HfTiBr6 (Fm-3m) by DFT-PBEsol (remark: not the ground state) => formation energy from the elements -1.28 eV per atom
orthorhombic BiGa3N4 (Pmm2, orthorhombic) by PET-OMat-S (machine-learned potential) => formation energy from the elements -0.05 eV per atom
Heusler ZrCo2Sn (Fm-3m, cubic) by DFT (LDA) (remark: doubtful: it includes the strain energy of another functional's geometry) => formation energy from the elements -0.40 eV per atom
orthorhombic Al5CoPd3Pt (Pmm2, orthorhombic) by DFT-PBEsol => formation energy from the elements -0.84 eV per atom
FeCuSn (Cmcm) by DFT-HSE06 => formation energy from the elements 0.08 eV per atom
trigonal Mn3Ni2Cu (P3m1, trigonal) by PET-OMat-S (machine-learned potential) => formation energy from the elements 0.04 eV per atom
CsRbOsO4 (I-4) by RPA@r2SCAN (remark: doubtful: it includes the strain energy of another functional's geometry) => formation energy from the elements -1.44 eV per atom
In3AlAs4 (R-3m) by PET-OMat-S (machine-learned potential) => formation energy from the elements -0.07 eV per atom